Calculated properties

When Co(CH2CHCH2)(CO)3 on Si-terminated CoSi2(111) with 8.1 H atoms per nm² preadsorbed (cell cross-section 1.49 nm^2) is calculated with rev-vdW-DF2 (remark: the layer has a lower arrangement that the search missed), the d_min(Co–Si), adsorbate Co to surface Si is 2.46 angstrom, the d_min(C–Si), adsorbate C to surface Si is 1.94 angstrom, the max. Co-C bond length (adsorbate) is 2.20 angstrom, the longest C-C bond length in the adsorbate is 1.50 angstrom and the max. C-O bond length (adsorbate) is 1.19 angstrom.